With r²SCAN ΔSCF, we obtain for an O atom (neighbours Ga at 1.81 Å (which has 5 O), Ga at 1.83 Å (5 O), Zn at 1.99 Å (4 O); 3.27 Å from the defect) at an O vacancy holding one H (charge -1; as H on metal; the missing O was bonded to 2 Ga and 2 Zn; nearest metals Zn at 1.6 Å, Ga at 1.8 Å, Ga at 2.1 Å, Zn at 2.2 Å and Ga at 3.2 Å) in amorphous gallium-zinc oxide (5:1 Ga:Zn) (remark: not checked against measurements; a learned potential made the glass; metals trap two of the electrons; without the cell's charged background, about 0.2 eV higher per unit of positive charge) an O 1s core-level shift (CLS) from the mean O binding energy in the pristine film of -0.75 eV.